{"compound": "Ga1 In1 Te3", "space_group": "Cc, monoclinic", "system": "electron transport", "method": "r²SCAN + SOC", "remark": "The undoped crystal's own electrons and holes change the coefficient by 10 μV/K or more up to 10¹⁸ per cm³ at 900 K, and the second set's often at heavier doping and lower temperature too. Those values hang on the gap, and on giving electrons and holes the same relaxation time. r2SCAN usually makes a gap too narrow. HSE06 gives these bands a gap of 1.18 eV", "thermopower at 300 K for a doping level of 1e+18 cm⁻³ [μV K⁻¹]": -477, "thermopower at 300 K for a doping level of 1e+19 cm⁻³ [μV K⁻¹]": -285, "thermopower at 300 K for a doping level of 1e+20 cm⁻³ [μV K⁻¹]": -125, "thermopower at 300 K for a doping level of 1e+21 cm⁻³ [μV K⁻¹]": -44}
{"compound": "Ca1 S3 Ti1", "space_group": "Pnma, orthorhombic", "system": "electron transport", "method": "r²SCAN + SOC", "remark": "The undoped crystal's own electrons and holes change the coefficient by 10 μV/K or more up to 10¹⁸ per cm³ at 600 K and up to 10¹⁹ at 900 K, and the second set's often at heavier doping and lower temperature too. Those values hang on the gap, and on giving electrons and holes the same relaxation time. r2SCAN usually makes a gap too narrow. HSE06 gives these bands a gap of 1.00 eV", "thermopower at 300 K for a doping level of 1e+18 cm⁻³ [μV K⁻¹]": -581, "thermopower at 300 K for a doping level of 1e+19 cm⁻³ [μV K⁻¹]": -384, "thermopower at 300 K for a doping level of 1e+20 cm⁻³ [μV K⁻¹]": -194, "thermopower at 300 K for a doping level of 1e+21 cm⁻³ [μV K⁻¹]": -54}
{"compound": "delta-SrSiO3", "system": "electron transport", "method": "r²SCAN + SOC", "thermopower at 300 K for a doping level of 1e+18 cm⁻³ [μV K⁻¹]": -400, "thermopower at 300 K for a doping level of 1e+19 cm⁻³ [μV K⁻¹]": -210, "thermopower at 300 K for a doping level of 1e+20 cm⁻³ [μV K⁻¹]": -67}
{"compound": "P3 Si1 Sn1", "space_group": "Pnma, orthorhombic", "system": "positive charge carriers (holes)", "method": "r²SCAN + SOC", "remark": "The undoped crystal's own electrons and holes change the coefficient by 10 μV/K or more up to 10²¹ per cm³ at 300 K, up to 10²¹ at 600 K and up to 10²¹ at 900 K, and the second set's often at heavier doping and lower temperature too. Those values, of which some even have their sign reversed, hang on the overlap, and on giving electrons and holes the same relaxation time. r2SCAN can close a real gap. HSE06 gives these bands no gap", "thermopower at 300 K for a doping level of 1e+18 cm⁻³ [μV K⁻¹]": -1, "thermopower at 300 K for a doping level of 1e+19 cm⁻³ [μV K⁻¹]": -1, "thermopower at 300 K for a doping level of 1e+20 cm⁻³ [μV K⁻¹]": -1, "thermopower at 300 K for a doping level of 1e+21 cm⁻³ [μV K⁻¹]": -2}
{"compound": "La1 P5", "space_group": "P2_1/m, monoclinic", "system": "electron transport", "method": "r²SCAN + SOC", "remark": "The undoped crystal's own electrons and holes change the coefficient by 10 μV/K or more up to 10¹⁸ per cm³ at 300 K, up to 10¹⁹ at 600 K and up to 10²⁰ at 900 K, and the second set's often at heavier doping and lower temperature too. Those values hang on the gap, and on giving electrons and holes the same relaxation time. r2SCAN usually makes a gap too narrow. HSE06 gives these bands a gap of 0.61 eV", "thermopower at 300 K for a doping level of 1e+18 cm⁻³ [μV K⁻¹]": -535, "thermopower at 300 K for a doping level of 1e+19 cm⁻³ [μV K⁻¹]": -348, "thermopower at 300 K for a doping level of 1e+20 cm⁻³ [μV K⁻¹]": -156, "thermopower at 300 K for a doping level of 1e+21 cm⁻³ [μV K⁻¹]": -28}
{"compound": "Hf2(CN2)N2", "space_group": "P-3m1", "system": "electrons", "method": "r²SCAN + SOC", "thermopower at 300 K for a doping level of 1e+18 cm⁻³ [μV K⁻¹]": -572, "thermopower at 300 K for a doping level of 1e+19 cm⁻³ [μV K⁻¹]": -375, "thermopower at 300 K for a doping level of 1e+20 cm⁻³ [μV K⁻¹]": -189, "thermopower at 300 K for a doping level of 1e+21 cm⁻³ [μV K⁻¹]": -46}
{"compound": "Cu2 O2 Sr1", "space_group": "I4_1/amd, tetragonal", "system": "positive charge carriers (holes)", "method": "r²SCAN + SOC", "thermopower at 300 K for a doping level of 1e+18 cm⁻³ [μV K⁻¹]": 634, "thermopower at 300 K for a doping level of 1e+19 cm⁻³ [μV K⁻¹]": 437, "thermopower at 300 K for a doping level of 1e+20 cm⁻³ [μV K⁻¹]": 246, "thermopower at 300 K for a doping level of 1e+21 cm⁻³ [μV K⁻¹]": 91}
{"compound": "Au1 Cu1 In2 Se4", "space_group": "I-42m, tetragonal", "system": "electron transport", "method": "HSE06 + SOC", "thermopower at 300 K for a doping level of 1e+18 cm⁻³ [μV K⁻¹]": -121, "thermopower at 300 K for a doping level of 1e+19 cm⁻³ [μV K⁻¹]": -44}
{"compound": "Li2MgSiO4", "space_group": "P21/c", "system": "holes", "method": "HSE06 + SOC", "remark": "The holes are so heavy that they may hop rather than move in bands, which the calculation assumes", "thermopower at 300 K for a doping level of 1e+18 cm⁻³ [μV K⁻¹]": 756, "thermopower at 300 K for a doping level of 1e+19 cm⁻³ [μV K⁻¹]": 557, "thermopower at 300 K for a doping level of 1e+20 cm⁻³ [μV K⁻¹]": 359, "thermopower at 300 K for a doping level of 1e+21 cm⁻³ [μV K⁻¹]": 164}
{"compound": "Ag2 Hg1 I4", "space_group": "I-4, tetragonal", "system": "positive charge carriers (holes)", "method": "r²SCAN + SOC", "thermopower at 300 K for a doping level of 1e+18 cm⁻³ [μV K⁻¹]": 509, "thermopower at 300 K for a doping level of 1e+19 cm⁻³ [μV K⁻¹]": 317, "thermopower at 300 K for a doping level of 1e+20 cm⁻³ [μV K⁻¹]": 151, "thermopower at 300 K for a doping level of 1e+21 cm⁻³ [μV K⁻¹]": 45}
{"compound": "Nb1 P1", "space_group": "I4_1md, tetragonal", "system": "positive charge carriers (holes)", "method": "HSE06 + SOC", "thermopower at 300 K for a doping level of 1e+18 cm⁻³ [μV K⁻¹]": -18, "thermopower at 300 K for a doping level of 1e+19 cm⁻³ [μV K⁻¹]": -11, "thermopower at 300 K for a doping level of 1e+20 cm⁻³ [μV K⁻¹]": 52, "thermopower at 300 K for a doping level of 1e+21 cm⁻³ [μV K⁻¹]": 29}
{"compound": "Hf2InC MAX phase", "space_group": "P6_3/mmc, hexagonal", "system": "positive charge carriers (holes)", "method": "r²SCAN + SOC", "remark": "The undoped crystal's own electrons and holes change the coefficient by 10 μV/K or more up to 10²¹ per cm³ at 300 K, up to 10²¹ at 600 K and up to 10²¹ at 900 K, and the second set's often at heavier doping and lower temperature too. Those values hang on the overlap, and on giving electrons and holes the same relaxation time. r2SCAN can close a real gap", "thermopower at 300 K for a doping level of 1e+18 cm⁻³ [μV K⁻¹]": 1, "thermopower at 300 K for a doping level of 1e+19 cm⁻³ [μV K⁻¹]": 1, "thermopower at 300 K for a doping level of 1e+20 cm⁻³ [μV K⁻¹]": 1, "thermopower at 300 K for a doping level of 1e+21 cm⁻³ [μV K⁻¹]": 2}